Computed values

compound & method & remark & calculated Tauc gap energy E_T [eV] & n(633 nm) \\
\hline
amorphous 38.9Ta2O5-48.6SiO2-12.5HfO2 (mol%) & r2SCAN with HSE06's shift & a learned potential made the glass & 5.03 & 1.857 \\